How well do first-principles methods describe AgGaS2 (I-42d)?

Lattice thermal conductivity at 300 K. Experiment gives 1.4 W/(m K) (thermal conductivity, chalcopyrite) and 0.015 W/(cm K), or 1.5 W/(m K) (thermal conductivity, chalcopyrite). Calculations give 0.91 W/(m K) with Boltzmann equation in PET-MAD, on a structure that the potential relaxed and DFT didn't, by the Boltzmann equation in a learned potential.